1. hydroxylated monoclinic HfO2(-111) surface (2.3 terminal OH/nm², 2.3 bridging OH/nm²), Hf atom (in C2H6HfO2; bonded to 2 O, and to 3 O of the surface) of the adsorbed product of the step O-H* + O-Hf(OMe)3* → (O)2Hf(OMe)2* + MeOH (earlier: Hf(OMe)4 monomer binds at O-H and loses OMe as MeOH), 0.76 nm⁻² coverage: r²SCAN ΔSCF on r²SCAN+rVV10 geometries (remark: its lab check passed, but had no case like this; the product may have lower forms; less sure for a transition metal in a compound) Hf 4f7/2 relative binding energy (substrate line set to zero) -0.24 eV, Hf 4f7/2 CLS in the initial-state approximation, relative to the substrate peak -0.53 eV, final-state relaxation term in BE(Hf 4f7/2) − BE(substrate Hf 4f7/2) 0.29 eV